PBEsol predicts that Cs6P2Se5S (space group Cm) has an electron effective mass of 0.57 m0. r2SCAN predicts that ordered Zn₀.₇₅Cd₀.₂₅S₀.₂₅Se₀.₅Te₀.₂₅ (space group Ima2) has an electron effective mass of 0.13 m0. r²SCAN+D3(BJ) predicts that C₂CaF₆O₆S₂ (space group R-3) has an electron effective mass of 0.86 m0. r2SCAN predicts that AlNaSe₂ (space group I-42d) has an electron effective mass of 0.24 m0. HSE06 predicts that YSeF (space group P4/nmm) has an electron effective mass of 0.37 m0. PBEsol predicts that Ba₂SSr₄Te₅ (space group P-1) (remark: doubtful) has an electron effective mass of 0.36 m0. r2SCAN gives Sb₅ScSe₃Te₆ (space group Cm) an electron effective mass of 0.24 m0. HSE06 gives CsRhS₂ (space group C2/m) (remark: doubtful) an electron effective mass of 0.39 m0. LDA predicts that Br₂NbO (space group P-1) has an electron effective mass of 0.80 m0. MS1 predicts that NbO₅V (space group P2₁/m) (remark: doubtful) has an electron effective mass of 1.17 m0. AM05 predicts that RbLiH2Br4 (space group I222) has an electron effective mass of 0.40 m0. r²SCAN+D3(BJ) gives AlGa₅Te₆ (space group Cm) (remark: doubtful) an electron effective mass of 0.26 m0. r²SCAN+D3(BJ) predicts that a two-dimensional structure of Bi₂SSe₂ (space group R3m) (number of layers: 1) has an electron effective mass of 0.14 m0. r²SCAN+SOC gives Ba2MgP2 (space group Cmc21) an electron effective mass of 0.46 m0. r²SCAN+D4 predicts that CuLaO₃ (space group P2₁/c) (remark: doubtful) has an electron effective mass of 4.19 m0. r2SCAN predicts that BaAu2SiSe4 (space group I222) has an electron effective mass of 0.28 m0. HSE06 predicts that Ba₈CaSe₃Te₆ (space group P31m) has an electron effective mass of 0.38 m0. SCAN gives CdNbO₆V (space group Amm2) an electron effective mass of 2.37 m0. AK13 gives As₃Ru₄S₄Sb (space group P1) (remark: doubtful) an electron effective mass of 1.89 m0. LDA gives ordered Sc₀.₅In₀.₂₅Al₀.₂₅N (space group P4/mmm) an electron effective mass of 0.26 m0. HSE06+D3 predicts that a two-dimensional structure of ordered ReS₀.₅Te₁.₅ (space group P-1) (N = 2 layers) has an electron effective mass of 1.70 m0. PBEsol predicts that AsGaIn₂P₂ (space group Cm) has an electron effective mass of 0.04 m0. BEEF-vdW gives Ag₂HgOSe₂SiTe (space group Cm) (remark: doubtful: the gap is so narrow that the bands may be inverted) an electron effective mass of 0.13 m0. r2SCAN gives CsAu2As (space group Cmcm) an electron effective mass of 0.20 m0. rVV10 gives LiCrBr4 (space group P2/m) an electron effective mass of 1.06 m0. HSE06+D3 predicts that a two-dimensional structure of 4H-AgI (space group P6₃mc) (N = 4 layers) has an electron effective mass of 0.28 m0. PBEsol predicts that Lu₂MgO₆Ti (space group R-3) (remark: doubtful) has an electron effective mass of 2.13 m0. MS0 predicts that Rb₂Se₂Te (space group Cmc2₁) (remark: doubtful) has an electron effective mass of 0.47 m0. rev-vdW-DF2 gives ordered In₁.₅Ga₀.₅Te₅ (space group Cm) an electron effective mass of 0.20 m0. AK13 predicts that CsRb3Ca2H8 (space group Amm2) (remark: doubtful) has an electron effective mass of 1.44 m0. GLLB-SC gives ordered Zn₀.₅Cd₀.₅S₀.₂₅Te₀.₇₅ (space group Cmm2) an electron effective mass of 0.10 m0. HSE06+D3 predicts that C₃NH₅Br (space group P-1) has an electron effective mass of 2.53 m0.